LC-ωPBE gives a pristine Si-O bond near the interface of non-crystalline SiO2 on β-Ga2O3(-201) (1.7 Å into the amorphous SiO2 from interface 1, total charge 0, reaction: Si-O + a free H atom → Si• + H-O) (remark: one path at one site in one model; the bonds that change differ from those named; an end point may not be fully relaxed; the path dips below its start; the reactants have a lower arrangement; not checked against measurements) an initial-state energy relative to the neutral site and a free H atom of 0.38 eV.